DFT results

orthorhombic LaMgInSe₃ [#63] | r²SCAN+rVV10 | conduction-band effective mass: 0.72 m_e
monoclinic Tl₂NiPu₃O₁₂ [#12] | r²SCAN | conduction-band effective mass: 3.50 m_e
rhombohedral Rb₂LiPbF₆ [#166] | r²SCAN | conduction-band effective mass: 2.50 m_e
orthorhombic Ba₂PuO₃N [#71] | r²SCAN | conduction-band effective mass: 7.20 m_e
CmIrH6 [R-3m] | r²SCAN | conduction-band effective mass: 1.60 m_e
monoclinic Rb₃KSb₂O₅ [#8] | r²SCAN | conduction-band effective mass: 1.60 m_e
monoclinic Sr₂Pb₃O₈ [#12] | r²SCAN | conduction-band effective mass: 0.39 m_e
Cs3Ta2AsS11 [P21/c] | r²SCAN+rVV10 | conduction-band effective mass: 4.50 m_e
monoclinic Rb₂(NH₃)₂C₂ [#12] | r²SCAN | conduction-band effective mass: 1.00 m_e
orthorhombic RbLaSiS₄ [#62] | r²SCAN+rVV10 | conduction-band effective mass: 2.00 m_e
monoclinic Tb₂CrN₄ [#11] | r²SCAN | conduction-band effective mass: 1.60 m_e
rhombohedral K₃CrO₃F₃ [#146] | r²SCAN | conduction-band effective mass: 5.90 m_e
trigonal NaIrTl₂H₆ [#164] | r²SCAN | conduction-band effective mass: 0.65 m_e
trigonal Ag₂Te [#164] | r²SCAN+rVV10 | conduction-band effective mass: 0.05 m_e [observed: Ag2Te (β, Fm-3m): electron mass = 0.11 m_e]
orthorhombic CsRb₂SrBr₅ [#71] | r²SCAN+rVV10 | conduction-band effective mass: 0.42 m_e
orthorhombic K₃PuSi₂O₇ [#63] | r²SCAN | conduction-band effective mass: 1.30 m_e